Simulation summary

Al2AsSb (C222) by TPSSh => calculated band-gap energy 1.69 eV
cadmium mercury zinc telluride (CdHg2ZnTe4) (Cm) by MACE-MPA-0 (machine-learned potential) => G_VRH 14.71 GPa, E_Hill 38.91 GPa, ν_H 0.322, polycrystalline P-wave velocity 2.947 km s⁻¹, isotropic aggregate V_S 1.510 km s⁻¹, Debye temperature from elastic wave velocities 153.9 K